When N_O with added H near the a-HfO2/a-In3GaZn2O8 interface (2.6 Å into the amorphous In3GaZn2O8 from interface 1) is calculated with r2SCAN (remark: one site in one model; one charge is only metastable; the glass itself may hold the carrier; the passivant doesn't stay bonded at the defect; includes a wider rearrangement of the stack; the same calculation in HSE06 missed its lab check), the (+2/+1) charge transition level above the VBM of amorphous In3GaZn2O8 is 1.27 eV.
When C_O with added H near the a-Al2O3/a-In3GaZn2O8 interface (2.3 Å into the amorphous In3GaZn2O8 from interface 1) is calculated with HSE06 (remark: one site in one model; one charge is only metastable; includes a wider rearrangement of the stack; its depth differs with its charge; this method missed its lab check), the (+3/+2) charge transition level above the VBM of amorphous In3GaZn2O8 is 4.19 eV.